Within DFT-PBEsol, trigonal Al6PN5 [#157] (remark: doubtful) is found to have a hole effective mass (harmonic mean over directions) of 0.788 m₀.
Within PET-OMat-S (machine-learned potential), Ti2InC [P63/mmc] (+2% biaxial strain in the (0001) plane, other dimensions held) is found to have a strain energy Es of 12.05 meV atom⁻¹ and a half-trace of the in-plane stress tensor (compression negative) of 6.083 GPa.